Task: estimate the PBEsol ΔSCF on r²SCAN+rVV10 geometries result for a surface Si atom (bonded to 3 Co and 3 Si, and to N of the adsorbate; 0.1 Å below the adsorbate-free surface's top heavy atom) beside intact adsorbed N2H4 on clean Si-Co-Si trilayer-terminated CoSi2(111) (at a coverage of 0.91/nm²) (remark: its lab check passed, but had no case like this).
Answer: BE(Si 2p3/2) relative to the Fermi edge with single-line experimental calibration 99.60 eV and Si 2p3/2 binding energy shift relative to the substrate peak 0.02 eV

Q: What does HSE06 ΔSCF on r²SCAN+rVV10 geometries give for a surface Si atom (bonded to 3 Si, and to Ru of the adsorbate; 1.4 Å below the adsorbate-free surface's top heavy atom) beside reacted RuO4 (split into O2Ru (on Si) and 2 × O (on Si)) on silicon (100) surface in the 2×1 reconstruction with one hydrogen atom bonded to each dimer atom (at a coverage of 0.85/nm²) (remark: its lab check passed, but had no case like this; other products may be lower)?
A: The Si 2p3/2 BE (vs. E_vac of the adsorbate-free surface, one-point calibration to experiment) is 103.43 eV and the Si 2p3/2 binding energy shift relative to the substrate peak is -0.48 eV.